Within OFR2, Hf2Ta3NbN6 [P-6m2] is found to have an electronic DOS in a window of about ±0.4 eV centered on the Fermi energy of 0.271 states/eV per atom.